First-principles data

Task: estimate the RPBE//rev-vdW-DF2 result for the reaction Mo((CH3)3CN)2(N(CH3)2)2* → Mo(CH3C(CH2)(CH3)N)((CH3)3CN)(N(CH3)2)2* + H* on Mo(110) precovered with 9.1 CO per nm² (1.75 nm² cell) (remark: the barrier may be far too high, as the path may not begin at the reactant's lowest pose; it binds differently on the clean surface).
Answer: E_TS(covered) − E_TS(clean), both relative to the gas phase 2.77 eV

Q: What does RPBE//rev-vdW-DF2 give for the reaction Rh(acac)(cod)* → Rh(CH3C(O)CHC(CH2)O)(cod)* + H* on Rh(111) precovered with 10.2 Si per nm² (1.57 nm² cell, acac: acetylacetonate, cod: 1,5-cyclooctadiene) (remark: it binds differently on the clean surface)?
A: The E_TS(covered) − E_TS(clean), both relative to the gas phase is -1.07 eV.

Task: estimate the optB88-vdW//rev-vdW-DF2 result for H2O* → OH* + H* on Ru(0001) at a DMBD precoverage of 1.3 nm⁻² (1.59 nm² cell, dmbd: 2,3-dimethylbutadiene) (remark: the same calculation in rev-vdW-DF2 missed its lab check on clean surfaces' barriers; the clean surface's cell may differ in width).
Answer: E_TS(covered) − E_TS(clean), both relative to the gas phase -0.03 eV

Q: What does r2SCAN+rVV10//rev-vdW-DF2 give for AlH(CH3)2* → AlH(CH3)* + CH3* over Al3Sc(111) terminated by Al and Sc, acac precoverage 2.5 nm⁻² (2.03 nm² cell, acac: acetylacetonate) (remark: the same calculation in rev-vdW-DF2 missed its lab check on clean surfaces' barriers; the clean surface's cell may differ in width)?
A: The E_TS(covered) − E_TS(clean), both relative to the gas phase is 0.40 eV.

Task: estimate the rev-vdW-DF2 result for dissociation of adsorbed Ir(hfac)(CO)2 into adsorbed Ir(hfac)(CO) and adsorbed CO on Ir(211) carrying 2.2 preadsorbed B atoms per nm² (1.82 nm² cell, hfac: hexafluoroacetylacetonate) (remark: this method missed its lab check on clean surfaces' barriers; it binds differently on the clean surface).
Answer: E_TS(covered) − E_TS(clean), both relative to the gas phase 1.06 eV

Task: estimate the RPBE//rev-vdW-DF2 result for the reaction SiHCl3* → SiCl3* + H* on Si-terminated MnP-type RhSi(011) (axes b < a < c) precovered with 3.8 CH2CHCH2 per nm² (1.58 nm² cell) (remark: the layer has a lower arrangement that the search missed; the layer rearranges into a higher form than its reference, and a lower one may exist; it binds differently on the clean surface; further bonds break past the saddle).
Answer: E_TS(covered) − E_TS(clean), both relative to the gas phase 0.14 eV

Task: estimate the optB88-vdW//rev-vdW-DF2 result for Si2H6* → 2 SiH3* on Si-terminated Mo3Si(110) with 3.0 CO/nm² preadsorbed (1.35 nm² cell) (remark: the same calculation in rev-vdW-DF2 missed its lab check on clean surfaces' barriers; the clean surface's value is doubtful).
Answer: E_TS(covered) − E_TS(clean), both relative to the gas phase 0.01 eV

Q: What does rev-vdW-DF2 give for the SiH3–Cl bond-breaking step SiH3Cl* → SiH3* + Cl* on Ni-terminated δ-Ni2Si(100) (b < a < c) with 13.4 Si nm⁻² preadsorbed (1.05 nm² cell) (remark: this method missed its lab check on clean surfaces' barriers; it binds differently on the clean surface)?
A: The E_TS(covered) − E_TS(clean), both relative to the gas phase is 1.40 eV.

Q: What does rev-vdW-DF2 give for the reaction Ti(N(CH3)2)2Cl2* → Ti(N(CH3)2)Cl2* + N(CH3)2* on Al-terminated γ-TiAl(110) precovered with 7.3 Cl per nm² (1.37 nm² cell) (remark: this method missed its lab check on clean surfaces' barriers; the layer has a lower arrangement that the search missed; the surface itself rearranges; counts from the reactant's rearranged layer; the top may be too high, as its layer is in a higher form than the reactant's; the search may have missed a lower arrangement of the layer; may include a further rebuilding of the surface; the layer is metastable; it binds differently on the clean surface)?
A: The E_TS(covered) − E_TS(clean), both relative to the gas phase is 1.59 eV.

Task: estimate the rev-vdW-DF2 result for the dissociation of adsorbed SiH3Cl into adsorbed SiH3 and Cl on F-covered, Si-terminated tetragonal WSi2(112) (16.9 F nm⁻²) (1.24 nm² cell) (remark: this method missed its lab check on clean surfaces' barriers; the layer has a lower arrangement that the search missed; the surface itself rearranges; the layer rearranges into a higher form than its reference, and a lower one may exist; may include a further rebuilding of the surface; it binds differently on the clean surface).
Answer: E_TS(covered) − E_TS(clean), both relative to the gas phase 3.95 eV

Task: estimate the r2SCAN+rVV10//rev-vdW-DF2 result for the reaction H2* → 2 H* on Si-terminated PtSi(011) (axes b < a < c) precovered with 15.8 Si per nm² (1.58 nm² cell) (remark: the same calculation in rev-vdW-DF2 missed its lab check on clean surfaces' barriers; the search may have missed a lower arrangement of the layer; the clean surface was searched harder than the layer).
Answer: E_TS(covered) − E_TS(clean), both relative to the gas phase 0.30 eV

Task: estimate the r2SCAN+rVV10//rev-vdW-DF2 result for the reaction Si3H8* → SiH3SiHSiH3* + H* on Co/Si-terminated CoSi(100) precovered with 3.4 CO per nm² (1.17 nm² cell) (remark: the same calculation in rev-vdW-DF2 missed its lab check on clean surfaces' barriers; the barrier may be too low, as DFT didn't follow the whole path; the slab's lower magnetic state isn't used; the clean surface's value is doubtful).
Answer: E_TS(covered) − E_TS(clean), both relative to the gas phase 1.06 eV